tetragonal Y2Cu2O2TeS [P4mm] by DFT (r2SCAN) -> calculated E_gap 1.48 eV
rhombohedral CoTi4(PO4)6 [R-3] by r2SCAN+U -> calculated E_gap 3.15 eV
triclinic MgVF6 [P-1] by GW (G0W0@r2SCAN) -> calculated E_gap 4.06 eV
rhombohedral Cs2Zn3AcF12 [R-3m] by hybrid DFT (HSE06) -> calculated E_gap 0.00 eV
monoclinic MgIrCl6 [C2] by r2SCAN+rVV10 -> calculated E_gap 0.00 eV
orthorhombic Co2Ni [Cmcm] by hybrid DFT (HSE06) -> calculated E_gap 0.00 eV
orthorhombic MnRhPtCu [Pmmm] by DFT (r2SCAN) -> calculated E_gap 0.00 eV
triclinic C9H11Cd2NO13 [P-1] by hybrid DFT (HSE06) -> calculated E_gap 4.34 eV
trigonal BaYbCu2P2 [P-3m1] by DFT (r2SCAN) -> calculated E_gap 0.00 eV
cubic NaLiMgSn [F-43m] by hybrid DFT (HSE06) -> calculated E_gap 0.06 eV
monoclinic BaGeO2(OH)2 [Cc] by hybrid DFT (HSE06) -> calculated E_gap 5.87 eV
RbKLi2Te2 [P4mm] by hybrid DFT (HSE06) -> calculated E_gap 3.22 eV